{"compound": "initially bare Ir(100), after adsorbing 6.8 I per nm²", "system": "reaction 1/2 I2(g) → I(surface), 1.18 nm² cell", "method": "r2SCAN+rVV10", "remark": "this method missed its lab check", "mean energy change of the reaction on going from zero to this coverage [eV]": -2.14, "ΔEr averaged over the coverage interval starting at 3.4 nm⁻² and ending at this coverage [eV]": -1.60}
{"compound": "an O vacancy with added 2 F near the interface of amorphous HfO2 on amorphous InGaZnO4", "system": "2.0 Å into the amorphous InGaZnO4 from interface 2", "method": "TASK", "remark": "one site in one model; a metastable level in HSE06; the glass itself may hold the carrier; the same calculation in HSE06 missed its lab check", "Fermi level above the amorphous InGaZnO4 VBM at which charge states +1 and 0 have equal formation energy [eV]": 0.88}
{"compound": "wurtzite Al0.86B0.14N(0001) film sandwiched between two Pt(111) electrodes under short-circuit boundary conditions", "system": "8 cation planes thick, ordered alloy with zigzag chains of the rarer cation, fcc Pt strained to fit the film, abrupt single-domain model, planes counted from the interface that the polarization points away from", "method": "r2SCAN+rVV10", "remark": "not checked against measurements; an electrode reconstructed", "out-of-plane polar cation–anion displacement in cation layer 1 [angstrom]": 0.48, "out-of-plane polar cation–anion displacement in cation layer 2 [angstrom]": 0.56, "out-of-plane polar cation–anion displacement in cation layer 3 [angstrom]": 0.56, "out-of-plane polar cation–anion displacement in cation layer 4 [angstrom]": 0.56, "out-of-plane polar cation–anion displacement in cation layer 5 [angstrom]": 0.56, "out-of-plane polar cation–anion displacement in cation layer 6 [angstrom]": 0.56}
{"compound": "amorphous oxide of In and Ga in the atomic ratio 2:1", "system": "O atom (of a hydroxyl; neighbours In at 2.16 Å (which has 5 O), In at 2.21 Å (6 O); H at 0.971 Å; 0.97 Å from the defect) at interstitial H (charge -1; as a hydroxyl; nearest metals In at 2.8 Å, In at 2.9 Å, Ga at 2.9 Å, In at 3.0 Å and In at 3.1 Å)", "method": "r²SCAN", "remark": "such values missed their lab check; a learned potential made the glass; metals trap two of the electrons, and in HSE06 such forms are almost never as stable as charge +1; includes a lasting rearrangement of the glass; the sign means little, as η is near 1", "nuclear quadrupole coupling constant C_Q of ¹⁷O [MHz]": -6.09, "quadrupolar asymmetry parameter ηQ": 0.88}
{"compound": "oxalic acid cleavage of the In-O bond in In(OH)2(H2O)-OIn(OH)2(H2O), a cluster model of In2O3, in aqueous solution", "system": "3 further explicit waters, etchant at 1 mol/L, a path on which the metal first binds the new group", "method": "LC-ωPBE-D3(BJ)/SMD//B3LYP-D4", "remark": "this method missed its lab check; includes the metal's uptake of water; the metal may hold too few waters; forms with a further bridge, which can be much lower, were left out", "relative Gibbs energy of the post-reaction complex (25 °C, separated reactants as zero) [kJ mol⁻¹]": -111.8}
{"compound": "one N2 molecule on free-standing monolayer h-BN with a four-atom hole (one N and its three neighbours) whose 6 rim atoms each carry one H", "method": "transition-state theory on HSE06-D3(BJ) on r2SCAN+rVV10 geometries", "remark": "not checked against measurements; rough, by a factor of ten or more; no tunnelling", "log₁₀ of the per-pore translocation rate in s⁻¹ from gas at 25 °C and 1 bar": -21.2, "log₁₀ of the per-pore translocation rate in s⁻¹ from gas at 400 °C and 1 bar": -6.5}
{"compound": "extra copper atom in an interstitial position near the (001) Si/SiO2 boundary (atomistic model 2)", "system": "2.7 Å into the Si from interface 1, bonded to 1 O + 6 Si at charge +1, bonded to 1 O + 1 Si at charge -1", "method": "HSE06", "remark": "one site in one model; this method missed its lab check", "29Si isotropic hyperfine interaction at the main spin-bearing atom, charge state 0 [MHz]": -51.7}
{"compound": "aqueous conversion of [V(C3H2O4)(H2O)4]⁺ (octahedral, triplet, ligand bound by 2 carboxyl O) to [V(C3H3O4)(OH)(H2O)4]⁺ (octahedral, triplet, ligand bound by 1 carboxyl O, protonated at carboxyl O)", "system": "balanced by liquid water; ligand, in any protonation state: malonate", "method": "PBE0-D3(BJ)/SMD//B3LYP-D4 with no outer waters", "remark": "not checked against measurements", "Gibbs energy change under standard-state conditions at 25 °C [kJ mol⁻¹]": 15.9}